Calculated properties

Crystal  Space group  Theory  Remark  Formation energy referenced to the Cmmm phases of RbSc2F7 and RbGa2F7 [meV atom⁻¹]
GaScRbF7  Amm2, No. 38  PBEsol  doubtful: the cell and its end members may not have kept one structure  8.425